Calculated properties

Within TM, Ni4P2O9 (Pnma, orthorhombic) is found to have a largest spin moment on one atom of 1.680 μB.
In2CoPd6 (C2/m, monoclinic) was studied in PET-OMat-S (machine-learned potential), where its formation energy equals -0.27 eV per atom.
RhTlCs2F6 (Fm-3m, cubic) was studied in PBEsol, where its volume equals 19.3 Å³ per atom.
Ti3NbO8 (Cmmm) was studied in PBEsol, where its volume equals 9.4 Å³ per atom.
Within r²SCAN+D3(BJ), ZrNbSe2Te2 (Cm, monoclinic) is found to have a density of 6.367 g/cm³, a mean distance to the nearest neighbour of 2.693 Å, a lattice constant a of 14.52 Å, a lattice constant b of 3.709 Å, a lattice constant c of 6.446 Å and a β of the conventional cell of 116.2 °.
Within HSE06, Ga2Co2Se5 (P-3m1, trigonal) (remark: doubtful) is found to have a density of states within about 0.2 eV of the Fermi level of 0.155 states/eV per atom.
Within GLLB-SC, Sn2Ge2SeTe3 (Pm) is found to have a hole mass (harmonic mean over directions) of 0.352 m_e.
In6N3PAs2 (P3m1) (P3m1 order with 0% unlike pairs) was studied in r²SCAN, where its density of states within about 0.4 eV of the Fermi level equals 0.085 states/eV per atom and its energy relative to the P3m1 order with 33% unlike pairs equals -27.50 meV/atom.
SnGa3Zn4Sr2 (P-4m2, tetragonal) (P = 4 GPa) was studied in LDA, where its density of states within about 0.2 eV of the Fermi level equals 0.330 states/eV per atom.
1T-HfTe2 (P-3m1, trigonal) (uniaxial strain ε = -0.8% along [11-20]) was studied in rev-vdW-DF2, where its volume equals 29.6 Å³ per atom.
Pt3Zr2Mg2 (R-3m, rhombohedral) was studied in PBEsol, where its volume equals 18.8 Å³ per atom.
BiCdAl3 (P2_1/m, monoclinic) was studied in PBEsol, where its mean distance from the Al site to its 12 nearest neighbours equals 3.097 Å.
InNi2U2 (P4/mbm, tetragonal) was studied in PBEsol, where its lattice constant a equals 7.445 Å, its lattice constant c equals 3.287 Å, its density equals 12.91 g/cm³, its mean distance to the nearest neighbour equals 2.737 Å, its shortest distance from U to its first shell of neighbours equals 2.692 Å and its longest distance from U to its first shell of neighbours equals 2.772 Å. Experimentally, it has a = 7.39, c = 3.576 Å (Mo2FeB2 type, powder, X-ray diffraction).
PbGe2F6 (C2/m, monoclinic) was studied in GLLB-SC, where its hole mass (harmonic mean over directions) equals 1.686 m_e.
Within r²SCAN, Sb2Se3 (R-3c) is found to have a computed smallest direct gap of 0.702 eV. Measurements on Sb2Se3 (Pnma) find a smallest direct gap of 1.22 eV.
Within PBEsol, InAl3Ga4As6Sb2 (Cm, monoclinic) (uniaxial strain ε = +1.2% along [100]) is found to have a volume of 25.1 Å³ per atom.
Within PBEsol, Pt3TeSe3S2 (Cm, monoclinic) (-1.5% (010) biaxial strain) is found to have a volume of 19.9 Å³ per atom.
AuAgS2 (C2/m, monoclinic) ((010) plane strained biaxially by +2.25%, remaining dimensions unchanged) was studied in LDA, where its density of states within about 0.2 eV of the Fermi level equals 0.115 states/eV per atom.
Within HISS, Rh2SrSe6 (P-31m, trigonal) is found to have a volume of 23.1 Å³ per atom.
Within HSE06, Ba2TiSnO6 (P4/mmm) (P4/mmm order with 67% unlike pairs) is found to have an energy relative to the Fm-3m order of 7.394 meV/atom.
Within PBEsol, Al2CoRh2FeMn2 (P-4m2, tetragonal) is found to have an elastic constant C13 of 168.1 GPa, an elastic constant C33 of 282.3 GPa, an elastic constant C44 of 142.6 GPa, a largest spin moment on one atom of 2.938 μB, a Poisson's ratio (Hill average) of 0.296 and a longitudinal speed of sound in a polycrystal of 6.393 km/s.
MoW3O12 (Pmmm, orthorhombic) (+0.8% (010) biaxial strain) was studied in vdW-DF, where its volume equals 14.4 Å³ per atom.
Ag2KCs3P2 (Pm, monoclinic) was studied in PBEsol (remark: doubtful), where its mean electronic relative permittivity equals 7.121 and its long-wavelength refractive index (mean over directions) equals 2.668.
CdNi2AgSc4 (R-3m, rhombohedral) (in the unit cell of Sc4AgNi2Zn) was studied in HISS, where its density of states within about 0.2 eV of the Fermi level equals 0.485 states/eV per atom.